Formula; Symmetry; System; Theory; Remark; Result
tetragonal AuNiTi₂; P4mm; ε_biax = -2.4% in the (100) plane; r²SCAN; -; "density of states within about 0.2 eV of the Fermi level 0.746 states/eV per atom; mean Fermi velocity 2.925 10⁵ m/s; energy relative to the unstrained cell 10.35 meV/atom; mean in-plane stress, positive in tension -4.422 GPa"
NaAlAsH; P63mc; at 6 GPa; HSE; -; calculated band gap 2.7 eV
Nb3Bi; Pm-3n; -; DFT-LDA; -; volume 18 Å³ per atom
tetragonal AsB₂Bi; P4̄m2; -; PET-OMAD-S (machine-learned potential); -; "elastic constant C44 80.07 GPa; Poisson's ratio (Hill average) 0.227; longitudinal speed of sound in a polycrystal 4.998 km/s; transverse speed of sound in a polycrystal 2.969 km/s; elastic Debye temperature 383.5 K"
rhombohedral GeSc₂Te₄; R3̄m; ε_biax = +0.5% in the (0001) plane; DFT-LDA; -; lowest optical phonon at the zone centre (negative if imaginary) 45.84 cm⁻¹
hexagonal InSnTi₆; P6̄m2; -; MACE-MPA-0 (machine-learned potential); without LO-TO splitting; highest zone-center phonon frequency 198 cm⁻¹
Ni2Si; Pmmn; on the lattice of Ni2Ge; r²SCAN; -; "electron-phonon coupling constant λ 0.242; electrons' mean free path at 300 K 9.496 nm"
monoclinic Cd₃Si₂Sn₂Sr₂Zn; C2; constrained to the Sr₂ZnCd₃Ge₂Si₂ lattice; r²SCAN; without LO-TO splitting; highest zone-center phonon frequency 368 cm⁻¹
BaMg2O3; Immm; -0.75% biaxial strain in the (010) plane; HSE06+BSE; -; "binding energy of the lowest direct exciton 0.524 eV; refractive index at 589 nm with excitons 2.015"
monoclinic Al₄As₂InSb₃; Cm; -1% [010] uniaxial strain; HSE; -; "lattice constant a 14.13 Å; lattice constant b 4.231 Å; lattice constant c 10.50 Å; density 4.472 g/cm³; mean distance to the nearest neighbour 2.564 Å; shortest distance from In to its first shell of neighbours 2.764 Å"
CuAgO; Cmcm; -; GGA-PBEsol; -; volume 13 Å³ per atom
trigonal F₆NbZn; P312; -; r²SCAN; -; volume 13 Å³ per atom
monoclinic I₄K₂NaTl; P2/m; -; GGA-PBEsol; without LO-TO splitting; highest zone-center phonon frequency 130 cm⁻¹
monoclinic Al₄As₃BSb₂; Cm; -; r²SCAN; -; hole mass (harmonic mean over directions) 0.247 m_e
Pb2CdI6; P-31m; -; HSE06+D3; -; calculated band gap 3.2 eV
trigonal C₄MoSi₂W; P3m1; -; GGA-PBEsol; without LO-TO splitting; highest zone-center phonon frequency 817 cm⁻¹